HSE06 gives a near-interface H-decorated C_Si defect in the polar-face SiO2/4H-SiC stack (6.4 Å deep in 4H-SiC, interface 2, C-face (000-1) 4H-SiC/SiO2) (remark: one site in one model; the passivant doesn't stay bonded at the defect) an integrated spin density in charge state +1 of 0.00 μ_B.
HSE06 gives an As vacancy with added 2 H near the interface of Al2O3 on cation-terminated In0.5Ga0.5As(001) (2.0 Å into the In0.5Ga0.5As from interface 1, the upper cation-terminated (001) face of In0.5Ga0.5As against Al2O3) (remark: one site in one model) an integrated spin density in charge state +1 of 0.00 μ_B.
HSE06 predicts that a regular Si-Si bond with added 2 H near the interface of SiO2 on relaxed Si0.25Ge0.75(001) (0.7 Å into the Si0.25Ge0.75 from interface 2) (remark: one site in one model) has an integrated spin density in charge state 0 of 0.00 μ_B.
HSE06 gives Ca on Mo's site in free-standing monolayer 2H-MoS2 (remark: may be a broken-symmetry spin state; such sites, shapes and spins missed their lab check) a total spin magnetisation (q = -2) of 0.0 μ_B.
HSE06 predicts that an N vacancy with added 2 H near the interface of SiO2 on the polar faces of Al0.25Ga0.75N (1.3 Å into the Al0.25Ga0.75N from interface 1, the metal face, (0001), of Al0.25Ga0.75N against SiO2) (remark: one site in one model; its depth differs with its charge) has an integrated spin density in charge state -2 of 1 μ_B and a largest local magnetic moment by Hirshfeld analysis, on Ga, charge state -2 of 0.42 μ_B.
HSE06 gives an N dangling bond (backed by two Si) with Se in place of the N near the interface of SiO2 on Si3N4 (4.4 Å into the a-Si3N4 from interface 1) (remark: one site in one model) an integrated spin density in charge state +1 of 1 μ_B, a nearest-neighbour distance of the Se atom (Se–Si), q = +1 of 2.247 Å, an intrinsic atomic orbital (IAO) partial charge of Se in charge state +1 of -0.21 e and a largest local magnetic moment by Hirshfeld analysis, on Se, charge state +1 of 0.69 μ_B.
HSE06 gives oxygen vacancy near the a-Y2O3/a-SiO2 interface (4-coordinated site (all Y) in amorphous Y2O3, 2.7 Å away from interface 1) (remark: one site in one model; the defect moves or rebonds away from this site) an integrated spin density in charge state +2 of 0.00 μ_B and a minimum yttrium–yttrium separation across the vacancy in the +2 charge state of 3.57 Å.
HSE06 predicts that an O vacancy with added 2 H near the interface of amorphous HfO2 on amorphous SiO2 (2.7 Å into the amorphous HfO2 from interface 1) (remark: one site in one model) has an integrated spin density in charge state +1 of 1 μ_B and a largest local magnetic moment by Hirshfeld analysis, on Hf, charge state +1 of 0.29 μ_B.